crystal	space group	system	functional	remark	result
Cu	#225	free-standing (111) slab, 2.27 nm thick,, 11-layer slab	PBEsol on rescaled r²SCAN geometries	this method missed its lab check on elements' work functions	work function 4.93 eV
bare Ir(111) following iodine adsorption, 3.9 × 10¹⁴ cm⁻² I added	-	in-plane supercell area: 0.76 nm2	RPBE//r²SCAN+rVV10	r2SCAN+rVV10 missed its lab check on level shifts	work function 3.96 eV; change in work function from the unmodified surface -1.40 eV
Os	P63/mmc	free-standing 0.95 nm diameter [10-10] nanowire, 24 atoms per repeat	r²SCAN	this method missed its lab check on elements' work functions; magnetic here, unlike the bulk, perhaps spuriously	work function 4.69 eV
Cl adatom overlayer on Ru(0001)	-	periodic surface cell of 1.02 square nanometres	rev-vdW-DF2	-	work function (5.9 per nm²) 5.26 eV; mean Bader charge per adsorbate (5.9 per nm²) -0.43 e; work function (6.9 per nm²) 5.51 eV; mean Bader charge per adsorbate (6.9 per nm²) -0.43 e; work function (7.9 per nm²) 5.50 eV; mean Bader charge per adsorbate (7.9 per nm²) -0.42 e
an adlayer of (CH3)3CN on Mo(321)	-	1.11 nm² cell	rev-vdW-DF2	a forced packing, past saturation	work function (5.4 per nm²) 3.05 eV; mean Bader charge per adsorbate (5.4 per nm²) -0.93 e
bare cobalt(0001)	-	inhibitor layer of ethanol (bound by EtOH → C2H5O* + ½ H2), 1.47 nm² supercell, coverage of 0.7 molecules/nm²	r²SCAN+rVV10	-	work function 4.60 eV
pseudomorphically strained Ir thin film on an adsorbate-free TaC(100) substrate	-	3-layer film	r²SCAN+rVV10	-	work function 4.68 eV; shortest distance from the first layer to substrate C 1.99 Å; Bader charge per atom of the first layer -0.20 e; magnitude of the top layer's Hirshfeld spin moment per atom 0.00 μB; top layer's d-band centre relative to the Fermi level -2.19 eV
RuAl	#221	free-standing (100) slab, 0.75 nm thick,, atomic layers: 5, termination: Al on both faces	r²SCAN	this method missed its lab check on elements' work functions	work function 3.10 eV